Simulation summary

crystal; theory; shortest bond from adsorbate Ir to surface Ir [Å]; nearest surface Ir distance from adsorbate C [Å]; nearest surface Ir distance from adsorbate Cl [Å]; maximum Ir–C bond distance in the adsorbate [Å]; maximum C–O bond distance in the adsorbate [Å]; d(Ir–Cl) in the adsorbate [Å]
IrCl(CO)3 adsorbed on the Ir(111) surface; rev-vdW-DF2; 2.56; 1.87; 2.47; 2.43; 1.18; 2.45